DFT results

Cd₂HgSSe₂ (P3m1, no. 156) was studied in PET-MAD-S 1.6 (machine-learned potential), where its frequency of the lowest Γ-point optical mode (negative values denote imaginary frequencies) equals 22.34 1/cm.